Simulation summary

compound, space group, system, theory, remark, result
clean GaN(10-10) surface, -, "As atom (bonded to 3 H, and to Ga of the surface) of intact adsorbed AsH3, coverage 1.01 per nm²", r2SCAN ΔSCF on r2SCAN+rVV10 geometries, not checked against measurements, "As 3d5/2 core-level shift with respect to As bound to 3 H atoms in gaseous AsH3 -0.38 eV; As 3d5/2 BE shift, initial-state part (reference: As bonded to 3 H in gas-phase AsH3) 1.71 eV; electronic relaxation part of the arsenic 3d5/2 XPS shift, referenced to As attached to 3 H in AsH3 vapour -2.09 eV"
low-density a-InGaZnO4 (ρ = 5.24 g/cm³), -, "In atom (bonded to 6 O; 2.91 Å from the defect) at an O vacancy with one H 2.4 Å away (charge -1; as H on metal; the missing O was bonded to 1 Ga and 2 Zn; the metals nearest to the vacant site are Zn at 1.5 Å, Ga at 1.6 Å, Zn at 1.6 Å, Zn at 3.5 Å and Ga at 3.6 Å)", r²SCAN, "not checked against measurements; a learned potential made the glass; metals trap two of the electrons, and in HSE06 such forms are almost never as stable as charge +1; without the cell's charged background, about 0.2 eV higher per unit of positive charge; with the core hole its sign may differ", initial-state indium 1s core-electron binding energy minus its mean value in the film without defects -0.27 eV; initial-state In 1s core-level binding energy shift relative to the same atom in the defect-free structure -0.05 eV
amorphous indium-gallium oxide (1:2 In:Ga), -, "O atom (bonded to 1 In and 2 Ga at 1.82 to 2.30 Å), defect-free, quenched sample 3", r²SCAN, such values missed their lab check; a learned potential made the glass, ¹⁷O NMR quadrupolar coupling parameter C_Q 2.51 MHz; η (EFG) 0.77
cubic Y2O3, "Ia-3, no. 206", "O-site vacancy adjacent to a H interstitial (V_O–H_i), charge +1, atom: O with 4 Y at 2.18 to 2.35 Å, 4.6 Å from the defect", PBEsol ΔSCF on r2SCAN geometries, such values missed their lab check; the H fills the vacancy, O 1s BE shift vs. pristine crystal 0.42 eV
clean C54 TiSi2(001) surface, -, "surface Ti atom (bonded to 7 Si, and to F of the adsorbate; level with the adsorbate-free surface's top heavy atom) beside reacted SF4 (split into S (on Si and Ti), 3 × F (on Ti) and F (on Si and Ti)), coverage 0.64 per nm²", RPBE ΔSCF on r2SCAN+rVV10 geometries, "its lab check passed, but had no case like this; the thin slab distorts; the surface is metastable, as it has a lower form; other products may be lower", XPS chemical shift of Ti 2p3/2 from the substrate component 0.49 eV
2×1-reconstructed Si(001) with all other surface sites terminated by H, -, "reaction GeH3SiH3(g) → GeH3* + SiH3* (dissociative adsorption) at the two atoms of one dimer (bare Si and bare Si), 2.36 nm² cell", r2SCAN+rVV10, -, saddle-point distance R(Ge···Si) of the bond formed in the reaction 2.66 angstrom; silicon-silicon distance at the transition state for the bond the reaction forms 2.95 angstrom; TS bond length of the scissile Ge-Si bond 2.54 angstrom; lower bound on the imaginary barrier frequency ω‡ 237 cm⁻¹
tetragonal GaAlSb2, "P-4m2, no. 115", "substitutional P on the Ga site (P_Ga), an ordered alloy", HSE06, -, "distance between P and its nearest neighbor Sb in the +2 charge state 2.60 angstrom; P off-site displacement, q = +2 0.01 angstrom"
"amorphous SiO2 of ordinary density, built by bond switching", -, "reaction Si-O + HCl → Si-Cl + H-O of one molecule with one Si-O bond, at one 1.64 Å bond picked for a low transition state, with the attacked Si bonded to 4 O, and the leaving O to 2 Si at an angle of 113° to the bond, at the transition state", r2SCAN+rVV10, the glass is a bond-switching model, q_Bader(attacked Si) 3.22 e; Bader charge on the leaving O atom -1.56 e; Bader charge q of the Cl from the incoming molecule -0.69 e; partial charge (Bader) on the transferred H 0.63 e
ferroelectric orthorhombic HfO2, -, "substitutional Sc on the Hf site adjacent to substitutional Ta on the Hf site (Sc_Hf–Ta_Hf), in its lowest form at each charge", DD-r2SCAN, not checked against measurements, (+/0) CTL above the VBM 1.02 eV; rate of change with pressure of ET − EV for the (+1/0) level -2 meV/GPa; pressure coefficient of EC − ε(+1/0) 14 meV/GPa
Sn-on-Ga substitutional defect near the amorphous HfO2/amorphous InGaZnO4 heterointerface, -, "6.2 Å into the amorphous InGaZnO4 from interface 1, at a site bonded to 4 O", HISS, one site in one model; shallow levels aren't counted, equilibrium charge state over the entire bandgap of amorphous InGaZnO4 1 e
the aqueous cleavage of the Si-Si bond of SiH(SiH3)2-SiH3 (a cluster model of silicon) by HF2⁻, -, "4 further explicit waters, etchant at 1 mol/L, an alternative to the lowest path found, associative path", ωB97M-V/SMD//B3LYP-D4, "this method missed its lab check; rough, as a constrained structure stands in for a saddle", "effective activation Gibbs energy at 25 °C (maximum rise above the lowest preceding minimum, reactants included) 121.4 kJ mol⁻¹"
amorphous indium gallium zinc oxide with an atomic ratio of In:Ga:Zn = 3:1:1, -, "14 Ga atoms, defect-free, quenched sample 5", HSE06 on r2SCAN geometries, such values missed their lab check; a learned potential made the glass, mean absolute C_Q(⁷¹Ga) (all sites) 16.9 MHz; mean absolute ⁷¹Ga C_Q of the 9 GaO4 sites 19.5 MHz; mean absolute ⁷¹Ga C_Q of the 4 GaO5 sites 13.3 MHz
"initially bare Al(111), then modified (added H: 29.0 per nm²)", -, "recoil ejection of Al from the surface, kick along the outward normal to the Al atom, which has 6 Al-H and 1 Al-Al bonds to the surface and lies 1.93 Å below the highest atom, 0.83 nm² cell at 0 K", r2SCAN molecular dynamics, this method missed its lab check on differences between elements' cohesive energies; it passes close to another atom, threshold kick energy for the Al to escape as AlH3 6.23 eV
HNMe2 adsorbed on bare zinc-blende ZnS(110), -, "coverage 0.82 per nm², intact", RPBE-D3//r2SCAN+rVV10, the same calculation in r2SCAN+rVV10 missed its lab check, adsorption energy (negative if bound) -1.32 eV
surface reaction SiH3Cl(ads) → SiH3(ads) + Cl(ads) on Co/Si-terminated CoSi(100) initially covered with PF3 at 4.3 per nm², -, 1.17 nm² cell, optB88-vdW//rev-vdW-DF2, the same calculation in rev-vdW-DF2 missed its lab check on clean surfaces' barriers; it may split as it lands, "ETS − EIS, with the adsorbed reactant as initial state 0.79 eV"
initially clean GaAs(110) with 8.9 adsorbed HBr molecules per nm², -, 1.35 nm² cell, r2SCAN+rVV10, "a rebuilt layer, which a real surface needn't reach; from a provisional projection", "⟨ICOHP⟩ of H–As bonds, added H bound to 1 As -6.22 eV; mean H-As bond order (ICOBI) for added H bonded to 1 As 0.94"